DFT results

| Formula | Space group | Case | Functional | Remark | Result |
|---|---|---|---|---|---|
| ordered AlP0.25Sb0.75 | P-4m2 | - | PBE | - | calculated VBM–CBM gap 0.8 eV |
| ZrTa2 | I4/mmm | -1.5% uniaxial strain along [001] | PBEsol | - | mean ε_trans 0.543 % |
| Pb2LaTaO6 | P4/mmm | - | MACE-MPA-0 (machine-learned potential) | - | lowest zone-center optical phonon frequency (negative if imaginary) -275.4 cm^-1 |
| Mg5ZnO6 | C2/m | +2% biaxial strain in the (001) plane, other dimensions held | PBE | doubtful | hole conductivity effective mass (directional harmonic mean) 1.652 m_0 |
| NbMoN2 | P3m1 | - | PBE | doubtful: it includes the strain energy of another functional's geometry | heat of formation -0.4 eV atom⁻¹ |
| BePdF6 | R-3 | - | revPBE | - | calculated VBM–CBM gap 1.5 eV |
| Cu2InGaO4 | P-3m1 | +1.2% uniaxial strain along [1-100] | MACE-MPA-0 (machine-learned potential) | without LO-TO splitting | top zone-centre optical mode 657 cm^-1 |
| Al8C3Sn3 | C2/m | at 5 GPa | PBE | - | mean atomic volume 17 Å³/atom |
| EuPd2Sn2 | P4/nmm | -0.75% biaxial strain in the (100) plane | PET-OMat-S (machine-learned potential) | - | elastic strain energy 0.790 meV/atom; average of the two in-plane principal stresses (tension taken as positive) -0.728 GPa |
| CuZnTi2O6 | R3 | - | PBE | doubtful | net magnetization 0.1 Bohr magnetons per atom |
| Si2VMo2N5 | R3m | +1.5% uniaxial strain along [0001], other dimensions held | r²SCAN | - | near-Fermi-level density of states (DOS, window half-width ≈ 0.2 eV) 0.389 states/eV per atom |
| Al2NP | R3m | -1% biaxial strain in the (0001) plane | PET-OMat-S+D3(BJ) (machine-learned potential) | without LO-TO splitting | top zone-centre optical mode 656 cm^-1 |
| β-germanium(IV) bromide | - | - | LDA | - | electron band mass 1.57 m_0 |
| TaW2N3 | P-6m2 | +1% biaxial strain in the (0001) plane | LDA | - | near-Fermi-level density of states (DOS, window half-width ≈ 0.2 eV) 0.407 states/eV per atom; elastic strain energy 4.196 meV/atom; average of the two in-plane principal stresses (tension taken as positive) 6.912 GPa |
| scandium niobate (ScNbO4) | Cmmm | - | MACE-MPA-0 (machine-learned potential) | without LO-TO splitting | top zone-centre optical mode 745 cm^-1 |
| ReRu | P3m1 | - | PBEsol | - | mean atomic volume 14 Å³/atom |
| ordered Ta0.5Nb0.5C | P-6m2 | - | PET-OMat-S (machine-learned potential) | - | mean atomic volume 12 Å³/atom |
| Co4B3 | C2/c | +1% uniaxial strain along [001] | PBE | - | net magnetization 0.2 Bohr magnetons per atom |
| MgZn5S6 | R3 | - | MACE-MPA-0 (machine-learned potential) | - | heat of formation -0.9 eV atom⁻¹ |
| AgIn | C2/m | -1.2% biaxial strain in the (001) plane | PBEsol | - | calculated VBM–CBM gap 0.0 eV |
| CdSnSe2 | P-4m2 | on the lattice of CdZnSe2 | PBE | - | near-Fermi-level density of states (DOS, window half-width ≈ 0.2 eV) 0.140 states/eV per atom |
| ordered Hf0.75Zr0.25O2 | Pmm2 | +1.5% biaxial strain in the (100) plane | PBEsol | - | hole conductivity effective mass (directional harmonic mean) 1.191 m_0; elastic strain energy 4.150 meV/atom; average of the two in-plane principal stresses (tension taken as positive) 4.239 GPa |
| Hf2Pt2S7Se | Cm | - | revPBE | doubtful: it includes the strain energy of another functional's geometry | heat of formation -0.8 eV atom⁻¹ |
| Li2CdSiSe4 | I-4 | - | MACE-MPA-0 (machine-learned potential) | without LO-TO splitting | top zone-centre optical mode 370 cm^-1 |
| ordered Sc0.5In0.5N | R-3m | - | r²SCAN | - | mean atomic volume 12 Å³/atom |
| SrAg2ZrSe4 | Cmm2 | - | PBE | without LO-TO splitting | top zone-centre optical mode 228 cm^-1 |
| BaHgPbSe3 | P-6 | at 8 GPa | PBE | - | mean atomic volume 29 Å³/atom |
| Ga3AlN3P | Cm | -3% uniaxial strain along [001] | PBEsol | - | near-Fermi-level density of states (DOS, window half-width ≈ 0.2 eV) 0.012 states/eV per atom; elastic strain energy 7.519 meV/atom; σ (uniaxial, tension positive) -6.037 GPa |
| HfSSe | C2/m | - | GW (G0W0 from PBE) | - | calculated smallest direct gap 1.117 eV |
| Ni2CuSn | Fm-3m | +1.2% uniaxial strain along [111] | WC | - | calculated VBM–CBM gap 0.0 eV |
| Si3C2Ge | Cmc21 | - | PBEsol | - | calculated VBM–CBM gap 0.0 eV |
| Li2PbMgAsPO8 | P3 | - | PBEsol | - | mean atomic volume 11 Å³/atom |